[DFT (PBEsol)] ordered Hf0.25Zr0.25Ti0.5O2 in No. 44, (001) plane strained biaxially by -0.8%: computed direct gap Eg,dir = 2.558 eV
[SevenNet-0 (machine-learned potential)] CdZnSeTe in P3m1, +1.6% uniaxial strain along [11-20]: ΔE vs. the undeformed cell = 0.824 meV/atom, uniaxial stress (+ tensile, − compressive) = 0.554 GPa
[PET-OMAD-S (machine-learned potential)] Zn3PAs in No. 67, at a pressure of 4 GPa: volume per atom = 17.9 Å³ per atom
[DFT-LDA] InGaSe3, sheet (remark: doubtful): EA = 5.88 eV
[r2SCAN+rVV10] hexagonal graphite (C), (0001) plane strained biaxially by +3% (remark: doubtful): lowest zone-centre optic mode frequency (negative when imaginary) = 38.91 cm⁻¹
[DFT (PBEsol)] NaZn2 in No. 227, at a pressure of 2.5 GPa: lattice parameter a = 7.434 Å, crystallographic density Dx = 4.973 g/cm^3, ⟨dNN⟩ = 2.779 Å
[DFT (PBEsol)] KLi4NbO5 in No. 2, (001) plane strained biaxially by +3%: maximum first-shell Li–neighbour separation r_max = 2.186 Å, strain along the (001) plane normal = -1.577 %
[r2SCAN meta-GGA] LiTaF3 in P63/mmc, -2.4% uniaxial strain along [1-100]: volume per atom = 17.1 Å³ per atom